Computed values

F absorbed at a subsurface interstitial site of the Mo/Si-terminated tetragonal MoSi2(110) surface, the most weakly bound atom of an adsorbed layer of 9.3 F atoms/nm² (5 per cell), with the others left on the surface, most stable site 2.15 to 4.3 Å deep / r2SCAN+rVV10 on rescaled rev-vdW-DF2 geometries (remark: the same calculation in rev-vdW-DF2 missed its lab check on pure metals; metastable, as a structure with a displaced host atom lies lower; reference state: metastable, as a structure with a displaced host atom lies lower) / energy relative to F on the surface 4.88 eV